* SrAl2S4 (strontium thioaluminate) (Cccm): r²SCAN average volume per atom 23.6 Å³ per atom
* NiAu7 (Fm-3m): r²SCAN average volume per atom 16.7 Å³ per atom
* Ti3In2Sn (P4/mmm): r²SCAN average volume per atom 19.3 Å³ per atom
* V9Hg2B16 (P-3m1): r²SCAN average volume per atom 9.0 Å³ per atom